DFT results

[B3LYP-D4/C-PCM] first transition state in the aqueous cleavage of the Si-O bond of Si-OH at a bridgehead of the cage Si(OSiH2O)3SiH (a cluster model of SiO2) by OH⁻, 3 further explicit waters, etchant at 1 mol/L, associative path; at this point: Si-O forms and H transfer: Si-O distance (bond to the leaving group) = 1.632 Å, magnitude of the imaginary frequency = 188 cm-1, Si-O distance (forming bond) = 2.488 Å, angle between the forming bond and the bond to the leaving group = 75 degrees
[ωB97X-D3(BJ)] transition state of the gas-phase reaction Hf(CH3O)3Cp + SiH(OSiH3)3 → HfH(CH3O)2Cp + Si(OCH3)(OSiH3)3, singlet path, step 1 of 2; second reactant: a molecular model of a hydride; surface modeled: silica: Si-O distance (bond that the reaction forms) = 2.55 Å, Si-O Mayer bond order (bond that the reaction forms) = 0.13
[B3LYP-D4/C-PCM] intermediate in the aqueous cleavage of the Si-O bond of Si(OH)3-OH by F⁻, 1 further explicit water, etchant at 1 mol/L, associative path; at this point: adduct: Si-O distance (bond to the leaving group) = 1.746 Å, Si-F distance (new bond) = 1.776 Å, angle between the new bond and the bond to the leaving group = 178 degrees
[B3LYP-D4/C-PCM] transition state in the aqueous cleavage of the Si-O bond of Si(C2H5)(CH3)2-OSiH3 (a cluster model of a silylated oxide or low-k film) by acid hydrolysis with H3O⁺, 3 further explicit waters, etchant at 1 mol/L, direct path with no adduct; at this point: Si-O forms, Si-O breaks and 2 H transfers: Si-O distance (bond to the leaving group) = 1.876 Å, magnitude of the imaginary frequency = 79 cm-1, Si-O distance (forming bond) = 2.472 Å, angle between the forming bond and the bond to the leaving group = 175 degrees
[B3LYP-D4/C-PCM] the first transition state in the aqueous cleavage of the Si-O bond of Si(OSiH3)2(OH)-OH (a cluster model of SiO2) by HF2⁻ with NH4⁺, 3 further explicit waters, etchant at 1 mol/L, its parts already together, associative path; at this point: Si-F forms: Si-O distance (bond to the leaving group) = 1.665 Å, magnitude of the imaginary frequency = 139 cm-1, Si-F distance (forming bond) = 2.137 Å, angle between the forming bond and the bond to the leaving group = 81 degrees
[B3LYP-D4/C-PCM] third transition state in the aqueous cleavage of the Si-O bond of SiF3-OSn(OH)3 (a cluster model of a silicate of Sn) by water (helped by H3PO4), 3 further explicit waters, etchant at 1 mol/L, associative path; at this point: H transfer: Si-O distance (bond to the leaving group) = 1.683 Å, magnitude of the imaginary frequency = 662 cm-1
[B3LYP-D4/C-PCM] intermediate in the aqueous cleavage of the Si-O bond of Si(SiH3)3-OH (a cluster model of silicon) by acid hydrolysis with H3O⁺, 3 further explicit waters, etchant at 1 mol/L, associative path; at this point: adduct: Si-O distance (bond to the leaving group) = 2.181 Å
[B3LYP-D4/C-PCM] intermediate in the aqueous cleavage of the Si-O bond of Si(OH)3-OH by acid hydrolysis with H3O⁺, 2 further explicit waters, etchant at 1 mol/L, associative path; at this point: adduct: Si-O distance (bond to the leaving group) = 1.882 Å
[B3LYP-D4/C-PCM] the second transition state in the aqueous cleavage of the Si-O bond of Si(CH=CH2)(CH3)2-OSiH3 (a cluster model of a silylated oxide or low-k film) by HF, 3 further explicit waters, etchant at 1 mol/L, associative path; at this point: Si-O breaks and 2 H transfers: Si-O distance (bond to the leaving group) = 1.862 Å, magnitude of the imaginary frequency = 487 cm-1
[B3LYP-D4/C-PCM] intermediate in the aqueous cleavage of the Si-O bond of Si(OH)3-OAs(OH)2 (a cluster model of arsenic-doped oxide) by water (helped by NH3), 3 further explicit waters, etchant at 1 mol/L, associative path; at this point: adduct: Si-O distance (bond to the leaving group) = 1.809 Å
[B3LYP-D4/C-PCM] second transition state for Si–O bond cleavage in Si(OSiH₃)₃-OH (SiO₂ cluster model) by NH₃ in aqueous solution, 3 further explicit waters, etchant at 1 mol/L, associative path; at this point: 2 H transfers: Si-O distance (bond to the leaving group) = 1.707 Å, magnitude of the imaginary frequency = 714 cm-1
[B3LYP-D4/C-PCM] second transition state for Si–O bond cleavage in Si(OH)₂F-OSi(OH)₃ (SiO₂ cluster model) by HF in aqueous solution, 6 further explicit waters, etchant at 1 mol/L, associative path; at this point: H transfer: Si-O distance (bond to the leaving group) = 1.895 Å, magnitude of the imaginary frequency = 460 cm-1
[B3LYP-D4/C-PCM] the second transition state in the aqueous cleavage of the Si-O bond of Si(OH)F2-OSiH3 (a cluster model of SiO2) by H3PO4, 1 further explicit water, etchant at 1 mol/L, associative path; at this point: H transfer: Si-O distance (bond to the leaving group) = 1.816 Å, magnitude of the imaginary frequency = 532 cm-1
[B3LYP-D4/C-PCM] the second intermediate in the aqueous cleavage of the Si-O bond of SiF3-OGa(OH)2(H2O) (a cluster model of a silicate of Ga) by water (helped by H3PO4), 3 further explicit waters, etchant at 1 mol/L, associative path; at this point: adduct: Si-O distance (bond to the leaving group) = 1.704 Å
[ωB97X-D3(BJ)] gas-phase proton-transfer reaction SiHCl₂OH + H₂O → SiCl₂(OH)₂ + H₂: Si-O distance (new bond in the first product) = 1.62 Å, Si-O Mayer bond order (new bond in the first product) = 1.32, Hirshfeld charge on the Si in the first product = 0.47 e, H-H distance (new bond in the second product) = 0.76 Å, H-H Mayer bond order (new bond in the second product) = 1.00
[B3LYP-D4/C-PCM] second intermediate in the aqueous cleavage of the Si-O bond of Si(NH2)2(OH)-OSiH3 (a cluster model of silicon oxynitride) by HF with HCl, 3 further explicit waters, etchant at 1 mol/L, its parts already together, associative path; at this point: adduct: Si-O distance (bond to the leaving group) = 1.652 Å, Si-F distance (new bond) = 1.688 Å, angle between the new bond and the bond to the leaving group = 94 degrees
[B3LYP-D4/C-PCM] the third intermediate in the aqueous cleavage of the Si-O bond of Si(OSiH3)2F-OSiH3 (a cluster model of SiO2) by acid hydrolysis with H3O⁺, 3 further explicit waters, etchant at 1 mol/L, associative path; at this point: adduct: Si-O distance (bond to the leaving group) = 1.972 Å
[B3LYP-D4/C-PCM] first transition state in the aqueous cleavage of the Si-O bond of SiF-O at a corner of the prism Si6O9, on the edge between its two triangles, whose other corners bear H (a cluster model of SiO2) by F⁻, 3 further explicit waters, etchant at 1 mol/L, associative path; at this point: Si-F forms: Si-O distance (bond to the leaving group) = 1.620 Å, magnitude of the imaginary frequency = 64 cm-1, Si-F distance (forming bond) = 2.620 Å, angle between the forming bond and the bond to the leaving group = 78 degrees